Q: What does r2SCAN molecular dynamics give for the recoil ejection of Br from the surface of OH-terminated a-Al2O3, reconstructed, with 0.9 Br/nm² substituted for OH (individual trajectory of bromine recoiling perpendicularly outward from 0.55 Å below the slab's highest atom, initial kinetic energy 6.992 eV, 1 Br–Al bond to the surface, 0 K, 1.11 nm² cell) (remark: the fragment may still share charge with the slab where its flight was stopped; a learned potential made the glass)?
A: The outward normal displacement of Br at t = 13.3 fs is 0.54 Å, the outward normal displacement of Br at t = 26.8 fs is 1.04 Å, the outward normal displacement of Br at t = 40.3 fs is 1.51 Å, the outward normal displacement of Br at t = 56.8 fs is 2.03 Å, the outward normal displacement of Br at t = 73.3 fs is 2.50 Å and the outward normal displacement of Br at t = 92.8 fs is 3.02 Å.